Calculations on ScAuIn$_5$ in P4/mmm with HLE17 yield a D(E) averaged from about 0.2 eV below to about 0.2 eV above E$_F$ of 0.486 states/eV per atom.
With DFT (r2SCAN), we obtain for Hf$_2$Pd$_3$Si$_4$ in P$\bar{3}$m1 (same cell size and shape as Hf$_2$Ni$_3$Si$_4$) a reflectance at 589 nm of 41.47 %, a refractive index at a wavelength of 589 nm of 2.965, an Im(ñ) at 589 nm of 2.131, a refractive index at a wavelength of 193 nm of 1.671 and an Im(ñ) at 193 nm of 2.069.
Calculations on HfZrGeSe$_6$ in P3m1 with LAK (remark: doubtful: it includes the strain energy of another functional's geometry) yield a formation enthalpy of -0.52 eV/atom.
Calculations on Ti$_2$PdS$_6$ in P$\bar{1}$ with r2SCAN+D3(BJ) yield a volume per atom of 19.0 Å³/atom.
Calculations on Mg$_3$ZnPb$_2$S$_4$Se$_2$ in P1 (biaxial ε$_∥$ = -1.5%, (001) plane) with DFT (r2SCAN) yield a m$_e$* of 0.62 m₀.
With DFT (r2SCAN), we obtain for Hf$_2$TlC MAX phase a calculated bandgap energy of 0.00 eV.
Calculations on Cd$_2$Sn$_3$S$_3$Se$_2$ in R$\bar{3}$m with DFT (r2SCAN) yield a ρ of 5.782 g/cc, a mean nearest-neighbour distance of 2.844 Å, a unit-cell edge length a of 4.095 Å, a c-axis lattice parameter of 49.54 Å and an average distance from the Sn site to its 6 nearest neighbors of 2.930 Å.
With DFT (LDA), we obtain for Pb$_2$Sc$_2$O$_5$ in C2/m (remark: doubtful: it includes the strain energy of another functional's geometry) a formation enthalpy of -2.77 eV/atom.
Calculations on InAl$_3$STe$_5$ in Cm (at p = 4.5 GPa) with rMS-RPBEl (remark: doubtful) yield a m$_e$* of 0.24 m₀.
With DFT (r2SCAN), we obtain for Pd9SnPb2 in P-3m1 a unit-cell edge length a of 5.734 Å, a c-axis lattice parameter of 7.023 Å, a ρ of 12.38 g/cc and a mean nearest-neighbour distance of 2.839 Å.
With PET-OMAD-S (machine-learned potential), we obtain for Na$_3$AsS$_4$ (sodium tetrathioarsenate) in I$\bar{4}$2m (remark: doubtful: it relaxed to a cell whose proportions differ from the given one's by over 8%) a B$_0$ of 23 GPa.
Calculations on ZnSe$_2$ (zinc diselenide) in Fm$\bar{3}$m with DFT (PBEsol) yield a D(E) averaged from about 0.2 eV below to about 0.2 eV above E$_F$ of 0.550 states/eV per atom and a Fermi velocity averaged over the Fermi surface of 9.325 10⁵ m/s.
With SevenNet-l3i5+D3(BJ) (machine-learned potential), we obtain for AuFeIBr$_3$ in P1 (remark: doubtful: it relaxed to a cell whose proportions differ from the given one's by over 8%) a volume per atom of 29.5 Å³/atom.
With WC, we obtain for RbFeF$_6$ in R$\bar{3}$m (parallel spin configuration) a net magnetization of 0.38 μB/atom.
Calculations on SrN$_6$ in P2$_1$/m (uniaxial strain ε = +0.5% along [100]) with DFT (r2SCAN) yield a unit-cell edge length a of 5.331 Å, a lattice constant b of 4.032 Å, a c-axis lattice parameter of 9.433 Å, a ρ of 2.845 g/cc, a mean nearest-neighbour distance of 1.393 Å and a smallest first-neighbour distance of strontium of 2.698 Å. Experimentally, unstrained SrN6 (Fddd) has a density of 2.73 g/cm³.
With DFT (r2SCAN), we obtain for La$_2$TeS in R$\bar{3}$m a volume per atom of 29.7 Å³/atom.